DFT results

r2SCAN on HSE06 geometries run on alpha-aluminum(III) oxide, manganese substitutional on aluminum (MnAl), charge -1, spin 5/2, about C3 symmetry, nucleus: Al with 6 O at 1.80 to 2.00 Å, 3.16 Å from the atom with the most spin, mean of 3 alike finished: ²⁷Al nuclear quadrupole coupling constant (NQCC) = -4.05 MHz, Voronoi spin population of the atom = 0.003 electrons
r2SCAN on HSE06 geometries run on wurtzite AlN (space group P63mc), Ca on Al's site next to Mg on Al's site, charge +1, spin 3/2, about Cs symmetry, nucleus: Al with 4 N at 1.86 to 1.89 Å, 1.86 Å from the atom with the most spin, mean of 2 alike (remark: a state with opposed spins is lower; the ground state is unsure) finished: ²⁷Al nuclear quadrupole coupling constant (NQCC) = -3.34 MHz, Voronoi spin population of the atom = -0.004 electrons
r2SCAN+rVV10 run on borosilicate glass (BSG) with 4 B atoms per 15 Si atoms (Si30B8O72 cell), one H2O molecule, at one cell's lowest site, centred 2.54 Å from the nearest atom of the undisturbed glass, closest contact H to O 2.02 Å, at rest (remark: the glass is a bond-switching model) finished: 7th highest harmonic frequency of the guest (host atoms fixed) = 170 1/cm, 8th highest harmonic frequency of the guest (host atoms fixed) = 140 1/cm, 9th highest harmonic frequency of the guest (host atoms fixed) = 120 1/cm
optB88-vdW//rev-vdW-DF2 run on Si2Cl6 adsorbed on Ni/Si-terminated NiSi(111) precovered with 1.9 (EtCp) per nm², 1.54 nm² cell (remark: the same calculation in rev-vdW-DF2 missed its lab check on clean surfaces) finished: adsorption energy (negative values indicate binding) = -0.84 eV
r2SCAN ΔSCF on r2SCAN+rVV10 geometries run on α-cristobalite SiO2(101) with 2.4 OSiMe3 and 2.4 OH per nm², surface Si atom (bonded to O and 2 C, and to O of the adsorbate; 1.4 Å below the adsorbate-free surface's top heavy atom) beside reacted SO2 (turned into CH3O2S (with CH3 from the slab, on Si)), coverage 0.61 per nm² (remark: its lab check passed, but had no case like this; one of several forms of this termination; other products may be lower) finished: Si 2p3/2 core-level binding energy (CLBE, from the surface's pre-adsorption vacuum level, aligned to one measured peak) = 106.46 eV, Si 2p3/2 binding energy shift relative to the substrate peak = -1.39 eV, Si 2p3/2 XPS shift due to initial-state effects, measured from the substrate's own peak = -1.15 eV, relaxation contribution to the Si 2p3/2 chemical shift with respect to the substrate peak = -0.24 eV
HSE06 on r2SCAN geometries run on amorphous In-Zn mixed oxide with a molar In-to-Zn ratio of 5:1, O atom (bonded to 3 In at 2.09 to 2.10 Å), defect-free, quenched sample 3 (remark: such values missed their lab check; a learned potential made the glass) finished: ¹⁷O quadrupolar coupling constant C_Q = 5.40 MHz
r2SCAN run on amorphous Ga2O3, Ga atom (bonded to 4 O at 1.85 to 1.89 Å), defect-free, quenched sample 6 (remark: such values missed their lab check; a learned potential made the glass) finished: ⁷¹Ga QCC (C_Q) = 18.4 MHz, electric field gradient asymmetry parameter = 0.84
r2SCAN+rVV10//rev-vdW-DF2 run on atomic H adsorbate on the Al termination of RuAl(100) after preadsorption of CO to a surface density of 11.2 per nm², 1.07 nm² cell (remark: the same calculation in rev-vdW-DF2 missed its lab check on clean surfaces; an adsorbed state may be short-lived) finished: E_form (ref. H2(g)) = -0.31 eV, weakening of adsorption relative to the clean surface (positive if weaker) = -0.21 eV
HSE06 at r2SCAN's lattice run on wurtzite ZnO (space group P63mc), Li on Zn's site next to interstitial Li, charge 0, Cs symmetry, local vibrational mode: the 3rd highest of 8, mostly of atoms other than the defect's Li and Li (remark: its lab check passed, but had no case like this; the structure may be metastable in r2SCAN; may lie within the host's longitudinal optical band) finished: wave number within the harmonic approximation = 602 1/cm
r2SCAN run on 3C-SiC (F-43m) with S on 1.56% of the Si sites (7.6×10²⁰ cm⁻³), periodic array of neutral dopants, at the undoped r2SCAN lattice, site symmetry -43m, no spin-orbit coupling (remark: not checked against measurements; another form is close in energy, and other methods may prefer it) finished: number of conduction-band electrons per donor = 2
rev-vdW-DF2 run on saturated GaAs(110) with one Ga–OH bond per topmost Ga and one As–H bond per topmost As, band of the Si-O stretch of O bonded to Ga and Si (mixed with the Ga-O stretch of O bonded to Ga and Si; one mode per cell) at the reacting site after the step O-H* + SiMe3(NMe2) → O-SiMe3* + HNMe2, 1.4 nm² cell (remark: not checked against measurements; the product may have lower forms) finished: infrared intensity I⊥ (per cell, field perpendicular to the surface plane) = 210 km/mol
PBEsol on HSE06 geometries run on zircon-type ZrSiO4, aluminum-fluorine pair (AlSi–FO), charge -1, spin 1/2, about Cs symmetry, nucleus: Zr with 7 O at 2.16 to 2.34 Å and 1 F at 2.25 Å, with the most spin finished: Voronoi spin population of the atom = 0.491 electrons